First-principles data

Q: What does RPBE ΔSCF on r2SCAN+rVV10 geometries give for a surface Mo atom (bonded to 10 Mo, and to N of the adsorbate; 0.1 Å above the adsorbate-free surface's top heavy atom) beside intact adsorbed aniline on pristine Mo(110) (surface coverage 0.89 nm⁻²) (remark: its lab check passed, but had no case like this)?
A: The Mo 3d5/2 core-level binding energy (CLBE, Fermi-level reference, aligned to one measured peak) is 227.84 eV and the Mo 3d5/2 BE shift from the substrate signal is -0.06 eV.